{"formula": "Hf6InPb", "sg": "P-6m2", "xc": "SevenNet-0 (machine-learned potential)", "remark": "doubtful: the cell and its end members may not have kept one structure", "energy relative to the composition-weighted average of Hf₃In and Hf₃Pb in their P63/mmc forms [meV/atom]": 5.715}